Calculated properties

When SiH3SiH2SiH2 adsorbate on tetragonal MoSi2(112) (Si termination) precovered with CO at 9.7 nm⁻² (1.24 nm² surface supercell) is calculated with rev-vdW-DF2 (remark: the surface itself rearranges; the layer rearranges into a lower form than its reference; an adsorbed state may be short-lived; the layer has a lower arrangement that the search missed; may include a further rebuilding of the surface), the d_min(Si_ads-Si_surf) is 2.40 Å, the longest Si-H bond length in the adsorbate is 1.50 Å and the r_max(Si–Si), adsorbate-internal bonds is 2.36 Å. When SiCl3 adsorbed on silicon-terminated PtSi(011) (lattice axes b < a < c) with a precoverage of 5.1 Cl per nm² (1.58 nm² surface supercell) is calculated with rev-vdW-DF2 (remark: the surface itself rearranges; the layer rearranges into a higher form than its reference, and a lower one may exist), the d_min(Si_ads-Si_surf) is 2.37 Å and the Cl–Si bond length in the adsorbate is 2.05 Å. When SiH2Cl adsorbed on Si-terminated TaSi2(10-12) precovered with 6.5 I per nm² (1.53 nm² surface supercell) is calculated with rev-vdW-DF2 (remark: an adsorbed state may be short-lived; the search may have missed a lower arrangement of the layer), the d_min(Si_ads-Si_surf) is 2.27 Å, the shortest Si–Ta bond length between adsorbate and surface is 3.06 Å, the shortest H–Ta bond length between adsorbate and surface is 1.97 Å, the longest Si-H bond length in the adsorbate is 1.60 Å and the Si–Cl bond length in the adsorbate is 2.09 Å.